Computed values

the reaction CH3NHC* → CH3NC* + H* on Rh(111) was studied in harmonic transition-state theory on rev-vdW-DF2 (remark: this method missed its lab check on barriers), where its log₁₀ of the forward rate constant kf (s⁻¹) at 200 °C equals 0.8, its log₁₀ of the forward rate constant kf (s⁻¹) at 300 °C equals 2.9, its log₁₀ of the forward rate constant kf (s⁻¹) at 400 °C equals 4.4 and its log₁₀(k_−1/s⁻¹), reverse step, per site with θ = 1 for each reacting adsorbate, T = 300 °C equals 3.7.
Within harmonic transition-state theory on optB88-vdW//rev-vdW-DF2, CH₃C(C)CC(CH₃)CO* dissociation into CH₃C(C)CCCH₃* and CO* on Ru(10-11) (remark: the same calculation in rev-vdW-DF2 missed its lab check on barriers) is found to have a log₁₀ of the forward rate constant kf (s⁻¹) at 200 °C of 3.4, a log₁₀ of the forward rate constant kf (s⁻¹) at 300 °C of 5.3, a log₁₀ of the forward rate constant kf (s⁻¹) at 400 °C of 6.7 and a log₁₀(k_−1/s⁻¹), reverse step, per site with θ = 1 for each reacting adsorbate, T = 300 °C of 0.0.
the decomposition of surface-bound Mo(CH₂CHCH₂) to surface-bound Mo(CH₂CCH₂) and hydrogen adatom on Mo(321) was studied in harmonic transition-state theory on optB88-vdW//rev-vdW-DF2 (remark: the same calculation in rev-vdW-DF2 missed its lab check on barriers), where its log₁₀ of the forward rate constant kf (s⁻¹) at 200 °C equals 5.3, its log₁₀ of the forward rate constant kf (s⁻¹) at 300 °C equals 6.6, its log₁₀ of the forward rate constant kf (s⁻¹) at 400 °C equals 7.6 and its log₁₀(k_−1/s⁻¹), reverse step, per site with θ = 1 for each reacting adsorbate, T = 300 °C equals 4.1.